First-principles data

At the optB88-vdW//rev-vdW-DF2 level, adsorbed layer of N atoms on Ru(10-15) (simulation cell of 1.35 nm² in the surface plane) (remark: the surface itself rearranges) shows a ΔEf per adsorbate at 14.8 nm^-2 vs. N2(g), mean of -0.10 eV, a ΔEf per adsorbate at 18.5 nm^-2 vs. N2(g), mean of 0.18 eV and a ΔEf per adsorbate at 19.2 nm^-2 vs. N2(g), mean of 0.26 eV.